First-principles data

Calculations on a free-standing (100) slab of monoclinic (P21/c) Hf0.5Zr0.5O2 with 6 cation layers (Hf and Zr in alternate planes, 1×2 cell, bare) with HSE06 on r2SCAN+rVV10 geometries (remark: not checked against measurements; the k-mesh can miss a band edge) yield an electron affinity (from the bulk band edge, mean of both faces) of 3.22 eV.

With r2SCAN+rVV10, we obtain for a substrate-free HfO2 film with a thickness of 8 cation layers, cut parallel to the (011) plane of the polar Pca21 crystal (polar axis c, with 1 HF taken up on each face per 37 Å² cell) (remark: not checked against measurements; it may have no barrier to the lower form; sensitive to the arrangement of H; only metastable; the k-mesh can miss a band edge) an electron affinity (from the bulk band edge, polarization's positive face) of 1.99 eV and an electron affinity (from the bulk band edge, polarization's negative face) of 4.25 eV.

Calculations on a slab model of the orthorhombic Pbcn ZrO2 (111) surface (free-standing, 5 cation layers) (indexed on a 5.0 × 5.6 × 5.2 Å cell, with 2 H2O taken up on each face per 48 Å² cell) with r2SCAN+rVV10 (remark: not checked against measurements; the Pbcn crystal isn't quite a minimum; it may have no barrier to the lower form; sensitive to the arrangement of H; only metastable; the k-mesh can miss a band edge) yield an electron affinity (from the bulk band edge, mean of both faces) of 2.53 eV.